Computed values

Formula, Symmetry, Case, Theory, Remark, "Defect's acceptor level, above the valence-band top [eV]", "Defect's deepest level, from the nearer band edge [eV]"
Be15SiB2C6, "P-4m2, No. 115", Be antisite on the Si site, a hydrogen-like model (on r2SCAN's band mass), a hydrogen-like estimate, 0.03, 0.10